Simulation summary

Crystal & Space group & Case & Method & Result \\
\hline
AlGa4P5 & I-4 & fixed Ga4AlAs5 cell & r2SCAN & mean distance to the closest neighbouring atom 2.454 Å; average distance from the P site to its 4 nearest neighbors 2.455 Å \\
In3CuSr & I4mm & fixed LaCuIn3 cell & r2SCAN & mean distance to the closest neighbouring atom 2.748 Å; average distance from the Sr site to its 16 nearest neighbors 3.569 Å \\
Sn2ZnHgSb4 & I-4 & +1.5% shear, axes [110] and [001] & r2SCAN & mean distance to the closest neighbouring atom 2.719 Å; smallest first-neighbour distance of mercury 2.798 Å; longest center-to-vertex distance in the Hg coordination polyhedron 2.805 Å \\
InNiAu2 & I4/mmm & fixed Au2AgIn cell & PBEsol & mean distance to the closest neighbouring atom 2.919 Å; average distance from the Ni site to its 12 nearest neighbors 2.933 Å \\